Calculated properties

crystal	system	theory	remark	ΔE_B(Ga 1s, initial state) with respect to the pristine-film Ga average [eV]	initial-state chemical shift of the Ga 1s XPS binding energy from the same atom's defect-free value [eV]
low-density amorphous structure of InGaZnO₄ at 4.75 grams per cubic centimetre	Ga atom (neighbours O at 1.84, 1.85 and 1.86 Å; H at 1.54 Å; nearest metal Zn at 2.75 Å; 1.54 Å from the defect) at an O vacancy holding one H (charge -1; as H on metal; the missing O was bonded to 1 In, 1 Ga and 1 Zn; nearest metals In at 1.7 Å, Zn at 1.8 Å, Ga at 2.3 Å, In at 3.7 Å and In at 4.2 Å)	r2SCAN	not checked against measurements; a learned potential made the glass; metals trap two of the electrons, and in HSE06 such forms are almost never as stable as charge +1; without the cell's charged background, about 0.2 eV higher per unit of positive charge; with the core hole its sign may differ	-0.36	0.00